Simulation summary

Cu2HgGeSe2Te2 [Fmm2] by SevenNet-l3i5 (machine-learned potential) => bulk modulus 50 GPa